Computed values

According to r²SCAN, Ga-site Fe (Fe_Ga) (site 3 of 8) in Ga8As7Sb in Pm (1/16 substitution) has a total spin magnetic moment of the cell of 4.989 μB and a maximum site-projected spin moment of 3.595 μB.
At the GGA-PBEsol level, a neutral As vacancy (site 3 of 3) in Al6PAs5 in C2 (48-atom cell) (remark: doubtful: the moment doesn't fit the electron count, so bands are partly filled on this k-mesh) shows a total spin magnetic moment of the cell of 0.889 μB and a maximum site-projected spin moment of 0.065 μB.
According to GGA-PBEsol, a neutral missing F atom (V_F) (next to 2 Ni) in a sheet of NiBi2F8 (periodic cell with 33 atoms) has a total spin magnetic moment of the cell of 5 μB and a maximum site-projected spin moment of 1.577 μB.
According to mBEEF, Se substituting for Br (site 1 of 3) in MoBr4 in C2/m (1 in 24) has a total spin magnetic moment of the cell of 5 μB and a maximum site-projected spin moment of 0.938 μB.
According to r²SCAN+D4, Te-site As (As_Te) (site 1 of 2) in Ag2Ga2STe3 in C2 (1/12 substitution) has a total spin magnetic moment of the cell of 1 μB and a maximum site-projected spin moment of 0.271 μB.
According to r²SCAN+D3(BJ)-ATM, Ag-site Cd (Cd_Ag) in Ag3NbS4 in P-43m (1/12 substitution) has a total spin magnetic moment of the cell of 1 μB and a maximum site-projected spin moment of 0.283 μB.
According to r²SCAN, a neutral missing La atom (V_La) in La2MoO6 in P2_1/c (periodic cell with 36 atoms) has a total spin magnetic moment of the cell of 3 μB and a maximum site-projected spin moment of 0.784 μB.
At the LMBJ level, a neutral missing As atom (V_As) (site 2 of 6) in InAl7As8 in Pmm2 (periodic cell with 32 atoms) (remark: doubtful) shows a total spin magnetic moment of the cell of 0.999 μB.
According to r²SCAN, Br-site Se (Se_Br) in Rb4PbBr6 in R-3c (4.17% Se doping) has a total spin magnetic moment of the cell of 1 μB and a maximum site-projected spin moment of 0.401 μB.
According to GGA-PBEsol, Al-site Sn (Sn_Al) in Cs2LiAlCl6 in P-3m1 (16.7% Sn doping) has a total spin magnetic moment of the cell of 1 μB and a maximum site-projected spin moment of 0.282 μB.
According to OFR2, a neutral Hf vacancy in Hf2PtS6 in P-3m1 (36-atom cell) (remark: doubtful: the moment doesn't fit the electron count, so bands are partly filled on this k-mesh) has a total spin magnetic moment of the cell of 2.902 μB and a maximum site-projected spin moment of 0.340 μB.
According to rMS-RPBEl, N substituting for O in CaOF in C2/m (1 in 8) has a total spin magnetic moment of the cell of 1 μB and a maximum site-projected spin moment of 0.456 μB.
At the r²SCAN level, a neutral missing Pb atom (V_Pb) (site 1 of 2) in NaScPb2O6 in R3 (periodic cell with 30 atoms) shows a total spin magnetic moment of the cell of 4 μB and a maximum site-projected spin moment of 0.999 μB.
According to HSE, a neutral Ca vacancy in Cs2CaSe2 in C2/c (30-atom cell) (remark: doubtful) has a total spin magnetic moment of the cell of 2 μB.
According to r²SCAN-L, Nb-site In (In_Nb) in fergusonite LuNbO4 in C2/c (1/4 substitution) has a total spin magnetic moment of the cell of 2 μB and a maximum site-projected spin moment of 0.422 μB.
At the GGA-PBEsol level, In-site Cd (Cd_In) (next to 3 P and 1 Sb) in In2Al4P3Sb3 in P3m1 (1/8 substitution) (remark: doubtful: the moment doesn't fit the electron count, so bands are partly filled on this k-mesh) shows a total spin magnetic moment of the cell of 0.555 μB and a maximum site-projected spin moment of 0.066 μB.
At the r²SCAN+rVV10 level, Ga-site Cd (Cd_Ga) in orthorhombic perovskite LaGaO3 (1/8 substitution) shows a total spin magnetic moment of the cell of 1 μB and a maximum site-projected spin moment of 0.142 μB.
According to HSE, Mn substituting for Cu in Cu2ZnGaTe4 in I-42m (1 in 8) (remark: doubtful: the k-mesh, or the interpolation on it, may be too coarse) has a total spin magnetic moment of the cell of 4.194 μB.
According to MS-B86bl, Br-site Se (Se_Br) in AcHBrI in R3m (1/7 substitution) has a total spin magnetic moment of the cell of 0.999 μB and a maximum site-projected spin moment of 0.433 μB.
According to r²SCAN, O-site C (C_O) (site 3 of 4) in TaVO5 in Pnma (1/20 substitution) has a total spin magnetic moment of the cell of 2 μB.
At the LDA level, Cu substituting for Ca in Ca2Al2O5 in Ima2 (1 in 8) shows a total spin magnetic moment of the cell of 1 μB and a maximum site-projected spin moment of 0.567 μB.
At the GGA-PBEsol level, Co-site Ru (Ru_Co) (site 1 of 3) in Co3NiAl3 in R3m (8.33% Ru doping) (remark: doubtful) shows a total spin magnetic moment of the cell of 12.89 μB.
According to DD-r²SCANH, Te-site Br (Br_Te) in Mo2Se3Te in P-6m2 (1/6 substitution) (remark: doubtful) has a total spin magnetic moment of the cell of 1 μB.
At the rev-vdW-DF2 level, a neutral Al-on-Sb antisite (site 5 of 7) in In2Ga3Al2Sb7 in Imm2 (28-atom cell) (remark: doubtful) shows a total spin magnetic moment of the cell of 0.268 μB and a maximum site-projected spin moment of 0.025 μB.